DFT results

Cs3Sr2UTe6 [C2/m]
functional: r²SCAN+rVV10
5p orbital population per Cs atom (occupied states): 6.0
occupied Cs 5p band centre relative to the VBM: -8.18 eV
6d orbital population per U atom (occupied states): 2.6
5f orbital population per U atom (occupied states): 2.9
occupied U 5f band centre relative to the VBM: -0.43 eV
5s orbital population per Te atom (occupied states): 1.8

tetragonal YCo2Ga2B [#123]
functional: DFT-r2SCAN
4d orbital population per Y atom (occupied states): 2.2
DOS-weighted average of E − E_F over occupied Y 4d states: -2.84 eV
3d orbital population per Co atom (occupied states): 7.9
DOS-weighted average of E − E_F over occupied Co 3d states: -2.16 eV
4s orbital population per Ga atom (occupied states): 1.1
DOS-weighted average of E − E_F over occupied Ga 4s states: -7.08 eV